At the DFT-HSE06 level, the calcium nickel antimonide CaNi2Sb2 (C2/m, #12) shows a calculated energy band gap of 0.00 eV.

At the MS-PBEl level, intermetallic MnAu4Mg3 (I4/mmm, #139) (+2.25% biaxial strain in the (001) plane, other dimensions held) shows a magnetization M of 0.55 μB/atom.

According to rev-vdW-DF2, Mg2ZnS2Te (P3m1, #156) (on the lattice of Mg2SnS2Te) has a calculated energy band gap of 0.00 eV.

At the rigid-ion Morse (force field) level, the barium strontium oxide BaSr5O6 (C2/m, #12) (remark: without LO-TO splitting) shows a maximum zone-center phonon frequency (no LO-TO splitting) of 458 cm-1.

According to optB88-vdW, PbTa2O6 (P4/mmm) (remark: doubtful) has a hole eff. mass (directional harmonic avg.) of 1.310 m_0.

According to DFT-PBEsol, Cd2SeTe (P4/nmm, #129) (+3% uniaxial strain along [100], other dimensions held) has a calculated energy band gap of 0.00 eV.

According to PET-OMat-S (machine-learned potential), the chromium iron silicide CrFeSi2 (Fm-3m, #225) has a Voigt–Reuss–Hill shear modulus of 50.72 GPa, a Young's modulus (Voigt–Reuss–Hill average) of 139.5 GPa, a C11 of 247.5 GPa, a C12 of 154.7 GPa, a C44 of 53.82 GPa and a ν_VRH of 0.375.

According to MS2, PbHfN2 (P4/nmm) (on the lattice of BaHfN2) has a calculated minimum direct energy gap of 0.573 eV.